CoPdNi2Ge2Si2 (Pmm2) (SL with (m, n) = (2, 2)) was studied in DFT (r2SCAN), where its density of states within about 0.4 eV of the Fermi level equals 0.247 states/eV per atom.